- La3AlS6 (space group Cmc21), (131) surface: r²SCAN surface formation energy 0.64 J/m²
- (10$\bar{1}$)-oriented LaAl$_{3}$O$_{6}$ surface (space group C2/c): r²SCAN surface formation energy 0.85 J/m²
- (10$\bar{1}$1)-oriented GaHf$_{4}$N$_{3}$ surface (space group P6$_{3}$/mmc): r²SCAN surface formation energy 2.09 J/m²
- (101)-oriented CuInSiS$_{4}$ surface (space group I$\bar{4}$): r²SCAN (remark: may be polar) surface formation energy 0.54 J/m²
- (001)-oriented CdIn$_{2}$Br$_{4}$ surface (space group Pbam): r²SCAN surface formation energy 0.13 J/m²
- (110)-oriented Ge$_{2}$SiSe$_{6}$ surface (space group I$\bar{4}$2d): r²SCAN+rVV10 surface formation energy 0.59 J/m²
- (221)-oriented CoNi$_{3}$Si$_{8}$ surface (space group Pm$\bar{3}$m), ISPIN = 1: r²SCAN surface formation energy 1.49 J/m²
- (20$\bar{2}$1)-oriented TiP-type HfAs surface: r²SCAN surface formation energy 1.30 J/m²
- (10$\bar{1}$)-oriented Mn$_{3}$(PO$_{4}$)$_{2}$ surface (space group P2$_{1}$/c): r²SCAN+rVV10 surface formation energy 0.79 J/m²
- (31$\bar{3}$)-oriented perrierite-type Sr$_{4}$Ti$_{5}$Si$_{4}$O$_{22}$ surface (space group C2/m): r²SCAN surface formation energy 1.17 J/m²
- (111)-oriented Pb$_{15}$Zr$_{16}$VO$_{48}$ surface (space group P1): r²SCAN (remark: perhaps lowered by a distortion) surface formation energy 0.87 J/m²
- (0001)-oriented Sc$_{5}$C surface (space group R$\bar{3}$m): r²SCAN surface formation energy 1.12 J/m²
- (110)-oriented La$_{4}$PtO$_{8}$ surface (space group C2/m): r²SCAN+U+rVV10 surface formation energy 1.08 J/m²
- Sc5N4 (space group R-3m), (0001) surface: r²SCAN surface formation energy 1.71 J/m²
- (310)-oriented La$_{4}$InSb$_{2}$ surface (space group I$\bar{4}$2d): r²SCAN+rVV10 surface formation energy 1.00 J/m²
- (01$\bar{1}$8)-oriented PbGaO$_{2}$ surface (space group R$\bar{3}$m): r²SCAN surface formation energy 0.03 J/m²
- (11$\bar{2}$2)-oriented SrGa$_{2}$ surface (space group P6/mmm): r²SCAN surface formation energy 0.93 J/m²
- (100)-oriented Hf$_{2}$Cu$_{2}$In surface (space group P4$_{2}$/mnm): r²SCAN surface formation energy 2.09 J/m²
- (0001)-oriented CaGa$_{5}$ surface (space group P6/mmm): r²SCAN+rVV10 surface formation energy 0.65 J/m²
- (11$\bar{2}$0)-oriented PrPt$_{5}$ surface (space group P6/mmm): r²SCAN surface formation energy 1.73 J/m²
- (001)-oriented Sr$_{2}$Ga$_{2}$O$_{5}$ surface (space group Pbca): r²SCAN surface formation energy 1.15 J/m²
- (001)-oriented Mo$_{2}$CuAl$_{5}$ surface (space group P4/mmm): r²SCAN surface formation energy 2.11 J/m²
- (102)-oriented Ag$_{2}$InGaSe$_{4}$ surface (space group I$\bar{4}$): r²SCAN surface formation energy 0.39 J/m²
- (301)-oriented Ta$_{4}$W surface (space group I4/m): r²SCAN surface formation energy 3.01 J/m²
- (331)-oriented β1-Cu$_{3}$Al surface (space group Fm$\bar{3}$m): r²SCAN surface formation energy 1.73 J/m²
- (100)-oriented PmAu$_{5}$ surface (space group F$\bar{4}$3m): r²SCAN surface formation energy 0.90 J/m²
- BaPd2SnSb (space group P21/m), (100) surface: r²SCAN surface formation energy 0.75 J/m²
- TaGa (space group Cmcm), (010) surface: r²SCAN surface formation energy 1.71 J/m²
- (023)-oriented Sc$_{4}$BiSe$_{2}$ surface (space group Cmcm): r²SCAN surface formation energy 0.85 J/m²
- (01$\bar{1}$2)-oriented alpha-GeTe surface: r²SCAN+D4 surface formation energy 0.33 J/m²
- (11$\bar{2}$0)-oriented CdGa$_{4}$Sb$_{4}$Se surface (space group R3m): r²SCAN+rVV10 surface formation energy 0.64 J/m²
- (01$\bar{1}$7)-oriented InGa$_{3}$Se$_{4}$ surface (space group P3m1): r²SCAN+rVV10 (remark: may be polar) surface formation energy 0.72 J/m²